Calculated properties

Formula & Symmetry & Case & observed & Functional & Result \\
\hline
BaFe2O4·H2O & P1 & - & - & DFT-PBE & ΔH$_{f}$ -1.58 eV per atom \\
MnI$_{2}$ & Ibam & - & MnI2 (CdI2 type, P-3m1): density 5.04 g/cm³ (from neutron lattice constants); MnI2 (P-3m1): cohesive energy 2.64 eV per atom (heats of formation) & r2SCAN+rVV10 & volumetric mass density 4.42 g/cc; cohesive energy 2.89 eV per atom \\
ZnFeI$_{2}$F$_{2}$ & I4$_{1}$22 & - & - & r2SCAN+U & ΔH$_{f}$ -1.46 eV per atom \\
Mn2O3 & C2/c & - & Mn2O3 (ζ, perovskite, P-1): band gap 0.45 eV (direct) & r2SCAN+rVV10 & computed band gap 0.45 eV \\
Bi$_{2}$TcO$_{5}$ & C2/c & - & - & DFT-HSE06 & maximum local magnetic moment 1.71 μB; magnetization 0.00 T; energy of the lowest non-ferromagnetic order relative to the ferromagnetic state -47 meV per magnetic atom \\
LiBF$_{4}$ & I4$_{1}$/amd & - & - & DFT-r2SCAN & computed E$_{g}$^dir 10.11 eV \\
NaAlS$_{2}$ & Pna2$_{1}$ & wavelength: 2090 & - & at 2090 nm, r2SCAN carried to HSE06's gap by Miller's rule & largest effective NLO coefficient among phase-matching directions at 2090 nm 0.00 pm/V; nonlinear optical figure of merit d²/n³ for phase matching at 2090 nm 0.00 pm²/V²; powder d$_{eff}$ (λ = 2090 nm) 1.76 pm/V; d$_{max}$ at 2090 nm for E(2ω) ∥ E(ω) 2.47 pm/V \\
ZrRuTe & F$\bar{4}$3m & - & - & DFT-PBE & volumetric mass density 8.43 g/cc; energy above the convex hull of competing phases -32 meV/atom; cohesive energy 5.82 eV per atom \\
NiRe$_{2}$O$_{8}$ & C2/m & - & - & r2SCAN+rVV10 & volumetric mass density 5.95 g/cc; energy above the convex hull of competing phases -89 meV/atom \\
Na2NiFeO4 & P2/c & - & - & DFT-r2SCAN & ΔH$_{f}$ -1.56 eV per atom \\
alpha-TiCl$_{3}$ & - & - & density 2.66 g/cm³ (α, 293 K, pycnometry); TiCl3 (phase not stated): cohesive energy 3.93 eV per atom (heats of formation) & r2SCAN+rVV10 & volumetric mass density 2.73 g/cc; energy above the convex hull of competing phases -73 meV/atom; cohesive energy 4.20 eV per atom \\
FeBe$_{3}$ & Pm$\bar{3}$m & - & - & DFT-r2SCAN & energy of the lowest non-ferromagnetic order relative to the ferromagnetic state 184 meV per magnetic atom \\